First-principles data

A surface Ir atom (bonded to O and 9 Ir, and to Mg of the adsorbate; 1.3 Å below the adsorbate-free surface's top heavy atom) beside intact adsorbed MgCp2 on Ir(111), with a quarter layer of O in fcc hollows (2×2) (coverage 0.98 per nm²) was studied in RPBE ΔSCF on r2SCAN+rVV10 geometries (remark: its lab check passed, but had no case like this; partly dissociated, with a bond stretched by over 18%), where its iridium 4f7/2 electron binding energy below the Fermi level after calibration against a single experimental peak equals 60.63 eV and its iridium 4f7/2 core-electron binding energy shift (ΔCEBE) from the same level in the substrate equals -0.18 eV.